Computed values

With PW6B95-D3(BJ)//ωB97X-D3(BJ), we obtain for the gas-phase protolysis Rh(EtCp)(cod) + CH3OH → Rh(CH3O)(cod) + EtCpH (EtCpH: 1-ethylcyclopentadiene, cod: 1,5-cyclooctadiene) (remark: the same calculation in ωB97M-V missed its lab check on activation energies; the saddle lies below the separated products) a 298 K activation enthalpy for the singlet channel measured from the separated-reactant asymptote of 109.2 kJ mol⁻¹. Calculations on interstitial Ag in amorphous Al<sub>2</sub>O<sub>3</sub> (net charge +1, Fermi energy at midgap, cell average over ground-state sites) with r²SCAN+rVV10 on r²SCAN geometries (remark: not checked against measurements; a learned potential made the glass; the glass settled further in some cells) yield a solution energy with bulk silver as the reference state of 1.53 eV and an insertion energy relative to an isolated Ag atom of -1.64 eV. With rev-vdW-DF2, we obtain for transfer of a N(CH<sub>3</sub>)<sub>2</sub> ligand from adsorbed Al(N(CH<sub>3</sub>)<sub>2</sub>)2(Cp) to the Al-terminated NiAl(100) surface, leaving Al(N(CH<sub>3</sub>)<sub>2</sub>)(Cp)* (remark: this method missed its lab check; an adsorbate's ring lies on the surface, and has nearly left its metal) an E<sub>a</sub> from the adsorbed reactant of 0.84 eV. Calculations on Gd on Pb's site in galena (PbS) in Fm-3m (in the growth that favours it most, with chemical potentials relative to the elements of -4.04 eV for Gd and 0 eV for Pb) with r²SCAN+rVV10 with HSE06 band edges (remark: the guest's 4f shell is frozen; not checked against measurements) yield a formation energy in the +1 charge state with the Fermi level at the valence band maximum of -0.59 eV and a formation energy (E<sub>F</sub> = E<sub>g</sub>/2) of -0.18 eV. Calculations on P replacing Si at the (111) twin boundary in NiSi with the MnP structure (solute coverage of one atom per 1.14 nm²) with RPBE (remark: not checked against measurements; the cut leaves faces that lie above the crystal's plain ones) yield a Rice-Wang change in work of separation per solute atom, solute at its most stable site on either fracture surface (negative if embrittling) of -0.41 eV. Calculations on an O atom (of a hydroxyl; neighbours In at 2.22 Å (which has 6 O), In at 2.24 Å (4 O), In at 2.46 Å (6 O); H at 1.004 Å; 1.0 Å from the defect) at interstitial H (charge -1; as a hydroxyl; nearest metals In at 2.5 Å, In at 2.6 Å, In at 2.7 Å, In at 2.8 Å and In at 2.9 Å) in amorphous In2O3 with LAK on r²SCAN geometries (remark: such values missed their lab check; a learned potential made the glass; it may ionize in a larger cell; metals trap two of the electrons, and in HSE06 such forms are almost never as stable as charge +1; includes a lasting rearrangement of the glass) yield a ¹⁷O QCC (C_Q) of -4.01 MHz and an EFG asymmetry parameter η of 0.14. With r²SCAN-D4/SMD//B3LYP-D4, we obtain for F⁻-induced scission of the Si-Cl bond of the halogen-etched Si model cluster Si(SiH<sub>3</sub>)<sub>3</sub>-Cl in water (6 extra explicit H2O, [etchant] = 1 M, associative pathway) (remark: this method missed its lab check; rough, as its top isn't a saddle) a Δ‡G at 25 °C (greatest increase from the reactants or any preceding local minimum) of 25.1 kJ mol⁻¹ and a common logarithm of the transition-state theory (TST) rate per bond per second in 1 molar etchant at 25 °C of 8.4. With HISS, we obtain for a native O interstitial in β-Ga<sub>2</sub>O<sub>3</sub> (total magnetic moment 1 μB for q = -1 and 0 μB for q = -2, metastable configuration at q = -2) (remark: one charge is never the lowest (negative U); one vibration describes it poorly; such barriers missed their lab check, and real ones can be far lower) a classical barrier for electron capture at charge state -1 (configuration-coordinate diagram) of 0.13 eV and a nonradiative electron capture barrier in the Marcus approximation, charge state -1 before capture of 0.05 eV. With r2SCAN, we obtain for an O atom (neighbours Ga at 1.86 Å (which has 4 O), Ga at 1.98 Å (5 O), In at 2.18 Å (6 O), In at 2.26 Å (5 O); 3.97 Å from the defect) at an O vacancy (charge 0; the missing O was bonded to 2 In and 1 Ga; nearest metals In at 1.7 Å, In at 1.9 Å, Ga at 2.6 Å, Ga at 3.1 Å and Ga at 3.4 Å) in amorphous indium gallium zinc oxide with an atomic ratio of In:Ga:Zn = 3:2:1 (remark: not checked against measurements; a learned potential made the glass; with the core hole its sign may differ) an initial-state O 1s core-level binding energy shift relative to the O average in the defect-free film of 0.00 eV and a defect-induced initial-state shift in the O 1s binding energy of the same atom of -0.30 eV. Calculations on Zr dissolved interstitially in a-SiCN:H with 39% H (net charge 0, mean of per-cell minimum-energy sites) with r²SCAN+rVV10 on r²SCAN geometries (remark: not checked against measurements; the glass is a bond-switching model) yield a solution energy with bulk zirconium as the reference state of -0.03 eV and an insertion energy relative to an isolated Zr atom of -5.99 eV. With r2SCAN, we obtain for HfO<sub>2</sub>:Sc,W (12.5 and 6.25 cat%, respectively) in the monoclinic P21/c phase (zero external stress, random alloy modelled by one Hf<sub>26</sub>Sc<sub>4</sub>W<sub>2</sub>O<sub>64</sub> SQS) (remark: not checked against measurements) an energy difference from the polar Pca2_1 phase, E − E(Pca2_1) of -67.5 meV per formula unit. Calculations on Janus monolayer PbGeS<sub>2</sub> of SnS type with Ge–S in the top sublayer and Pb–S in the bottom sublayer (with the polar displacement turned along the zigzag axis, on the polar form's lattice) with r2SCAN (remark: not checked against measurements) yield a total-energy difference E − E(polar) of 263.29 meV per 4-atom cell. Calculations on an extra germanium atom in phosphosilicate glass with a 1:8 P-to-Si ratio (net charge +3, Fermi energy at midgap, cell average over ground-state sites) with r²SCAN+rVV10 on r²SCAN geometries (remark: not checked against measurements; the glass is a bond-switching model) yield a solution energy with bulk germanium as the reference state of 6.87 eV and an insertion energy relative to an isolated Ge atom of 2.81 eV. With r2SCAN, we obtain for the W adatom on WSi<sub>2</sub>(101) (C11b, Si termination) (bulk-truncated surface, most stable termination) (remark: not checked against measurements; uses lower magnetic states in which it wasn't relaxed; this ideal face wouldn't be stable in equilibrium) a Vineyard prefactor for hopping along [010] of 8.6 THz and an imaginary frequency of the transition state for diffusion along [010] (absolute value) of 1.8 THz. Calculations on an In vacancy near the interface of pseudomorphic In<sub>0.5</sub>Ga<sub>0.5</sub>As on InP(001) (depth 5.1 Å in In<sub>0.5</sub>Ga<sub>0.5</sub>As from interface 1, 4 As nearest neighbours) with r2SCAN (remark: one site in one model; a metastable level in HSE06; the same calculation in HSE06 missed its lab check) yield a defect transition level (-1/-2) above E<sub>V</sub> of In<sub>0.5</sub>Ga<sub>0.5</sub>As of 0.18 eV. With r2SCAN, we obtain for a Zn atom (bonded to 5 O; to 4 O without the defect; 3.01 Å from the defect) at interstitial H (charge -1; as a hydroxyl; nearest metals Zn at 2.4 Å, Ga at 2.4 Å, Zn at 2.5 Å, Zn at 2.6 Å and Ga at 2.6 Å) in amorphous indium gallium zinc oxide with an atomic ratio of In:Ga:Zn = 1:3:6 (remark: not checked against measurements; a learned potential made the glass; metals trap two of the electrons, and in HSE06 such forms are almost never as stable as charge +1; includes a lasting rearrangement of the glass; without the cell's charged background, about 0.2 eV higher per unit of positive charge; with the core hole its sign may differ) an initial-state Zn 1s core-level binding energy shift relative to the Zn average in the defect-free film of 0.13 eV and a defect-induced initial-state shift in the Zn 1s binding energy of the same atom of -0.26 eV. With LAK on r²SCAN geometries, we obtain for an O atom (bonded to 3 In; 3.44 Å from the defect) at an O vacancy holding one H (charge -1; as H on metal; the missing O was bonded to 1 In and 2 Ga; nearest metals Ga at 1.5 Å, In at 1.6 Å, Ga at 2.3 Å, Ga at 3.3 Å and In at 3.4 Å) in amorphous InGaO_x (In/Ga = 1/2) (remark: such values missed their lab check; a learned potential made the glass; metals trap two of the electrons, and in HSE06 such forms are almost never as stable as charge +1) a ¹⁷O QCC (C_Q) of 4.40 MHz. With r²SCAN+rVV10, we obtain for the etch step (*N)SiF3 + CHF3(g) → *N(CHF2) + SiF4(g) (CHF3 breaking the last Si-N back bond; once the site has reacted with 2 HF) on amorphous Si<sub>3</sub>N<sub>4</sub> with F and NH surface densities of 4.3 and 4.3 nm⁻², respectively (initial coordination shell of the reacting Si: 3 F at 1.57, 1.58 and 1.58 Å plus 1 N at 1.67 Å, scissile bond 1.67 Å, supercell area 1.16 nm²) (remark: not checked against measurements; one patch of a glass that a learned potential made; one site of one small amorphous model; the surface is metastable, as it has a lower form) an energy change on adsorption of the intact reactant (negative if bound) of -0.43 eV. Calculations on a C atom (bonded to 2 H, N and C) of intact adsorbed BuNH2 on hydroxylated anatase TiO2(001), with 4.7 terminal OH per nm² (coverage 0.78 per nm²) with r²SCAN ΔSCF on r²SCAN+rVV10 geometries (remark: the real surface's full reconstruction is left out; at best metastable, as a reacted form is lower) yield a binding energy E<sub>b</sub> of the carbon 1s level with respect to the vacuum level of the surface without adsorbates (calibrated to one measured line) of 291.42 eV. With PBEsol + Landauer transport, we obtain for B at the Σ3 (112)[1-10] symmetric tilt grain boundary (coherent twin) in bcc W (interstitial, 2.71 solute atoms per nm²) (remark: the same calculation in r2SCAN missed its lab check on pure metals' clean boundaries; may not be converged) a segregation-induced change in GB specific resistance of 0.164 fΩ m², a specific resistance of 1.13 fΩ m², an average electron reflection coefficient of 50.9 % and a ballistic Landauer conductance per unit area of 0.4517 ×10¹⁵ S/m². Calculations on the reaction Si3H8* → SiH3SiH2SiH2* + H* on Si-terminated C54-TiSi2(111) precovered with 3.7 N(CH3)2 per nm² (1.36 nm² cell) with RPBE//rev-vdW-DF2 (remark: the surface itself rearranges; the layer rearranges into a higher form than its reference, and a lower one may exist; it binds differently on the clean surface) yield a transition-state energy relative to that on the clean surface, both referenced to the gas phase of 1.52 eV. Calculations on the reaction C2H4(g) → C2H4* (addition to dangling bonds; one C atom bonds to the bare site) at a bare Si atom on otherwise H-covered 3C-SiC(001)-2×1 (a neighbouring Si bears H, 1.52 nm² cell) with r²SCAN+rVV10 (remark: not checked against measurements) yield an energy of adsorption before reaction, with negative values for bound states of -0.21 eV and an energy of the product relative to the separated reactants of -0.88 eV. Calculations on the W-O pair (W on Al's site and interstitial O) in CuAl2 in I4/mcm (θ phase structure, 96-site supercell, 2.22 Å apart, sharing no host neighbours, O beside 3 Al) with r2SCAN (remark: not checked against measurements; the interaction reaches far, so further shells and periodic images may matter) yield an E<sub>b</sub> (positive if bound) of -0.823 eV. Calculations on the H interstitial complexed with Ge incorporated on the Al sublattice in aluminum nitride (AlN) (charge -1, spin 1/2, about Cs symmetry, nucleus: Al with 4 N at 1.84 to 1.91 Å, 3.3 Å from the atom with the most spin, mean of 2 alike) with PBEsol on HSE06 geometries (remark: this charge is never the stable one; rough, as it's sensitive to the k-mesh; the isotropic part lacks core polarization) yield a ²⁷Al Fermi contact coupling A<sub>iso</sub> of -3.47 MHz and a ²⁷Al anisotropic hyperfine constant b (A∥ = a + 2b) of -0.41 MHz. Calculations on the F-for-O substitution in amorphous Ga-Zn oxide with 1 Ga to every 1 Zn (O site originally coordinated by two Ga at 1.84 and 1.89 Å and one Zn at 1.91 Å) with HSE06 (relaxed in HSE06) (remark: a learned potential made the glass; not checked against measurements; one site in one model; one of its charges may have a lower form; includes a lasting rearrangement of the glass) yield a transition level ε(+/−) measured down from the CBM of -0.11 eV. With binary-encounter-Bethe (BEB) theory on G0W0 levels//ωB97X-D3(BJ), we obtain for gaseous SiF3(NEtMe) (name: (ethylmethylamino)trifluorosilane) (remark: this method missed its lab check) a peak electron-impact TICS of 15.9 Å². Calculations on a metal-ferroelectric-metal stack of (111)-oriented Pca2_1 HfO<sub>2</sub> and Ni(111) electrodes at zero bias (single-domain film of 6 cation layers, sharp interfaces, fcc Ni electrodes strained to the film lattice, P relative to cubic fluorite) with PBEsol on r²SCAN+rVV10 geometries (remark: the same calculation in HSE06 missed its lab check) yield an electron SBH at the interface on the tail side of the polarization vector of 1.77 eV, a conduction-band offset from the electrode Fermi level (P toward the interface) of 1.80 eV, an E<sub>F</sub> − E<sub>V</sub> at the interface that the polarisation points away from of 2.58 eV and a depth of the valence-band maximum below the electrode Fermi level (P toward the interface) of 2.56 eV. Calculations on a regular Si-O bond near the interface of amorphous Hf0.5Zr0.5O2 on amorphous SiO2 (1.5 Å into the amorphous SiO2 from interface 1, total charge 0, reaction: Si-O + H2 → Si-H + H-O) with r²SCAN + transition-state theory with a kT/h prefactor (remark: one path at one site in one model; not checked against measurements) yield an order of magnitude, log10(k/s⁻¹), of the forward rate with zero-point vibrational energy correction at 125 °C of 3.6, an order of magnitude, log10(k/s⁻¹), of the forward rate with zero-point vibrational energy correction at 400 °C of 7.6, a log10 k<sub>r</sub> (s⁻¹, ZPE-corrected, T = 125 °C) of 3.9 and a log10 k<sub>r</sub> (s⁻¹, ZPE-corrected, T = 400 °C) of 7.8. Calculations on an isolated [110] wire in vacuum, 1.04 nm in diameter, of cubic tantalum carbide (TaC) in Fm-3m (24 atoms/cell, cell formula Ta<sub>12</sub>C<sub>12</sub>) with r2SCAN yield an average change in bond distances from the unrelaxed bulk cut to the optimized geometry of -2.0 % and a maximum internuclear distance across the wire of 9.4 Å. With PBEsol, we obtain for the band of the O-H stretch of weakly hydrogen-bonded OH bonded to Si (2 modes per cell) at the reacting site after the step O-SiMe3* + ZrCl4 → O-ZrCl3* + SiMe3Cl (earlier: SiMe3(NMe2) binds at O-H and loses NMe2 as HNMe2) on α-cristobalite SiO<sub>2</sub>(101) surface with 4.9 single silanol groups per nm² (1.6 nm² surface cell) (remark: not checked against measurements; the product may have lower forms) a per-cell infrared absorption intensity for light polarized normal to the surface of 140 km/mol. Calculations on the ligand transfer F* + BCl3 → Cl* + BFCl2, which hands Cl to the added Zn atom (originally bonded to 5 F) on ZnF2(110) with one added ZnF2 unit (1.65 nm² cell) with transition-state theory on ωB97M-V//r²SCAN+rVV10 (remark: r2SCAN+rVV10 missed its lab check on barriers; the products lie above the transition state) yield a log10 k (k in s⁻¹) at 150 °C, starting from the adsorbed state of 11.4, a log10 k (k in s⁻¹) at 250 °C, starting from the adsorbed state of 11.8 and a log10 k (k in s⁻¹) at 350 °C, starting from the adsorbed state of 12.0. Calculations on a Ga atom (bonded to 4 O; 3.28 Å from the defect) at an O vacancy with one H 3.6 Å away (charge -1; as H on metal; the missing O was bonded to 2 Ga and 1 Zn; the metals nearest to the vacant site are Ga at 1.5 Å, Ga at 1.6 Å, Zn at 2.1 Å, Ga at 3.2 Å and Ga at 3.2 Å) in amorphous GaZnO_x (Ga/Zn = 2/1) with r2SCAN (remark: not checked against measurements; a learned potential made the glass; metals trap two of the electrons; includes a lasting rearrangement of the glass; without the cell's charged background, about 0.2 eV higher per unit of positive charge; with the core hole its sign may differ) yield an initial-state Ga 1s core-level binding energy shift relative to the Ga average in the defect-free film of -0.13 eV and a defect-induced initial-state shift in the Ga 1s binding energy of the same atom of 0.01 eV.